DFT results

Calculations on a Zn atom (bonded to 3 Pt of the surface) of the adsorbed product of the step ZnEt* → Zn* + Et* (earlier: ZnEt2 dissociates at its bond to Et) on adsorbate-free Pt (111) facet (coverage 0.94 per nm²) with r²SCAN+rVV10 (remark: the program warned about the relaxation's electronic state; the product may have lower forms) yield a minimum Zn–Pt bond distance to the substrate of 2.45 Å, a longest adsorbate–surface Zn–Pt bond of 2.49 Å and a height along the surface normal, measured from the adsorbate-free slab's topmost heavy atom of 1.9 Å.